Formula & Symmetry & System & Method & Mean nearest-neighbour (NN) spacing [Å] & z$_{max}$ − z$_{min}$ of the slab's atomic positions [Å] & Minimum atomic pair distance r$_{min}$ [Å] \\
\hline
wurtzite indium antimonide & P6$_{3}$mc & (10$\bar{1}$0) surface plane, 12.1 Å film & PBE & 2.835 & 10.11 & 2.782 \\
GaAlAs2 & P3m1 & (11-20) surface, 8.0 Å film & PBEsol & 2.433 & 6.480 & 2.410 \\